{"compound": "TiN(111), with a full layer of O in the places of the next N, and H on one O in three", "system": "surface O atom (bonded to 3 Ti, and to Hf of the adsorbate; 0.1 Å above the adsorbate-free surface's top heavy atom) beside intact adsorbed HfF4, coverage 1.08 per nm²", "method": "r²SCAN+rVV10", "remark": "an idealized termination", "length of the shortest oxygen–titanium bond [Å]": 2.09, "max. O-Ti bond distance [Å]": 2.10, "bond length between surface O and adsorbate Hf [Å]": 2.22}
{"compound": "bare anatase TiO2(101)", "system": "surface O atom (bonded to 2 Ti, and to Si of the adsorbate; level with the adsorbate-free surface's top heavy atom) beside reacted SiMe3Cl (split into C3H9Si (on O) and Cl (on Ti)), coverage 0.86 per nm²", "method": "r²SCAN+rVV10", "remark": "other products may be lower", "length of the shortest oxygen–titanium bond [Å]": 1.96, "max. O-Ti bond distance [Å]": 2.04, "bond length between surface O and adsorbate Si [Å]": 1.69}